ordered Rb$_{1.5}$K$_{0.5}$RhO$_3$ (C2/m, no. 12) | r2SCAN shifted to the HSE06 gap | refractive index at 589 nm (nearly perpendicular to the ab plane): 1.67 | refractive index at 589 nm (at 10° from a): 2.12 | refractive index at 589 nm (along b): 3.24
CaSn$_2$Se$_3$ (P$\bar{3}$m1, no. 164) | r2SCAN+rVV10 | elastic constant (C11): 93.2 GPa | elastic constant (C12): 28.1 GPa | elastic constant (C13): 41.5 GPa | elastic constant (C33): 84.6 GPa | elastic constant (C44): 46.9 GPa | elastic constant (C14): 18.4 GPa